When Sn₄AuCu₃Sr₂ in P4̄m2 is calculated with r2SCAN, the ρλ along the worst axis is 21.2 ×10⁻¹⁶ Ω m².
When Ga₂Sr₃P₄ in Pnnm is calculated with r2SCAN+rVV10, the CBM effective mass is 0.35 mₑ.
We ran r2SCAN+rVV10 on Fr₂OHBr in P2₁/m and found that its formation energy from the elements is -1.62 eV atom⁻¹.
We ran r2SCAN on InRuSc₃ in Fmmm and found that its Sc 3d partial density of states at the Fermi level per eV per Sc atom is 0.65, its Ru 4d partial density of states at the Fermi level per eV per Ru atom is 0.18, its In 5s partial density of states at the Fermi level per eV per In atom is 0.028 and its In 5p partial density of states at the Fermi level per eV per In atom is 0.28.
We ran r2SCAN+U on WCoSmNaO₆ in P2₁ and found that its modulus of rigidity (G) is 63.8 GPa, its Young's modulus E is 167 GPa, its Poisson ratio (ν) is 0.31, its density is 7.24 g/cm3, its bulk modulus under hydrostatic loading is 143 GPa and its AU is 0.04.
When SrMg14CoO16 in Pmmm is calculated with r2SCAN+U, the total magnetic moment per atom is 0.00 μB per atom.
We ran r2SCAN+rVV10 on 1T-TiSe₂ and found that its compression modulus is 37 GPa.
When AuRbBr₂Cl₂ in C2/c is calculated with r2SCAN+rVV10, the electron density-of-states effective mass is 9.0 mₑ, the effective conduction band density of states (300 K) is 6.7e+20 per cm³, the energy of the next conduction band above the lowest one is 0.00 eV, the valence-band hole effective mass is 2.0 mₑ, the mh* (DOS) is 7.1 mₑ and the NV (300 K) is 4.8e+20 per cm³.
We ran r2SCAN on Ni₆Mg₆Sr in Immm and found that its imaginary dielectric function ε2 (interband only) at 3 eV is 15 and its imaginary dielectric function ε2 (interband only) at 5 eV is 3.7.
We ran r2SCAN on RuY₂Si₂ in C2/m and found that its average Bader volume per Y atom is 16.1 Å³, its average Bader volume per Ru atom is 22.2 Å³ and its average Bader volume per Si atom is 22.2 Å³.
When PaKTeO₆ in P3̄1c is calculated with r2SCAN, the splitting of the top two valence bands is 0.00 eV.
We ran r2SCAN+rVV10 on NpAuKSe₃ in Cmcm and found that its unsigned on-site spin magnetic moment (Np, w/ SOC) is 2.95 μ_B and its net spin moment μS from a spin-orbit calculation is 2.88 μB per formula unit.